Ga<sub>7</sub>P<sub>6</sub>Sb (No. 8) by DFT (r2SCAN) → average nearest-neighbor distance at the 4-coordinate Ga site 2.403 angstrom
In3Ga2As2Sb3 (Cm) by DFT (r2SCAN) → average nearest-neighbor distance at the 4-coordinate Ga site 2.615 angstrom
Ga<sub>2</sub>SeS (No. 8) by r²SCAN+D3(BJ) → average nearest-neighbor distance at the 4-coordinate Ga site 2.419 angstrom